[HISS] FFeNaO4S (No. 2), H_{O} (site 4 of 4), 1-in-16 replacement (remark: doubtful): calculated widest gap near the Fermi level = 3.257 eV
[r²SCAN] MgO6Zn5 (No. 115), neutral V_{Mg}, 48 atoms/cell: calculated widest gap near the Fermi level = 1.129 eV, calculated gap between filled and empty levels = 0.000 eV
[PBEsol] BeCrS7Y3 (No. 173) (remark: not the ground state): calculated widest gap near the Fermi level = 0.402 eV, calculated gap between filled and empty levels = 0.402 eV
[LDA] α-GeS: calculated widest gap near the Fermi level = 1.026 eV, calculated gap between filled and empty levels = 1.026 eV [experiment: band gap = 1.8 eV (300 K)]
[LDA] Al4AsGa3P6 (No. 8): calculated widest gap near the Fermi level = 1.404 eV, calculated gap between filled and empty levels = 1.404 eV
[HISS] BaBiBrCa (No. 166), neutral Ca_{Bi}, 32 atoms/cell: calculated widest gap near the Fermi level = 0.666 eV, calculated gap between filled and empty levels = 0.666 eV, net spin moment of the cell = 1 μB, largest spin moment on one atom = 0.200 μB
[HSE06] Mg3S4Te2Zn3 (No. 156): calculated widest gap near the Fermi level = 1.112 eV, calculated gap between filled and empty levels = 1.112 eV
[GW (G₀W₀@r²SCAN)] MgMo3S4 (No. 2): calculated widest gap near the Fermi level = 1.690 eV, calculated gap between filled and empty levels = 1.690 eV